Simulation summary

## rutile germanium oxide, zinc replacing germanium (ZnGe), charge -1, spin 1/2, about D2h symmetry, nucleus: O with 2 Ge at 1.84 to 1.87 Å and 1 Zn at 1.95 Å, 1.95 Å from the atom with the most spin, mean of 4 alike
HSE06 results
net p spin on the atom (in its PAW sphere): 0.153 electrons

## m-zirconium oxide, vacancy–silicon complex (VO–SiZr), charge -1, spin 1/2, on the O site with 3 Zr at a mean 2.09 Å, about C1 symmetry, nucleus: O with 1 Si at 1.72 Å and 2 Zr at 2.11 to 2.15 Å, 1.72 Å from the atom with the most spin
HSE06 results
net p spin on the atom (in its PAW sphere): 0.003 electrons

## alpha-Al2O3 [R-3c], C on Al's site next to Cl on O's site, charge +1, spin 1/2, about C1 symmetry, nucleus: O with 1 C at 1.41 Å and 3 Al at 1.90 to 2.17 Å, 1.41 Å from the atom with the most spin
HSE06 results
net p spin on the atom (in its PAW sphere): 0.035 electrons

## monoclinic HfO2 [P21/c], F on O's site next to Lu on Hf's site, charge +1, spin 1/2, on the O site with 3 Hf at a mean 2.08 Å, about C1 symmetry, nucleus: O with 3 Hf at 2.04 to 2.16 Å, 2.83 Å from the atom with the most spin
HSE06 results
net p spin on the atom (in its PAW sphere): 0.033 electrons